DFT results

## Zn2Hg2Se2TeS (R3m)
Stillinger-Weber (force field) results
remark: doubtful: the cell and its end members may not have kept one structure
ΔE_mix vs. R3m HgZnSeTe and R3m HgZnSeS: 17.05 meV per atom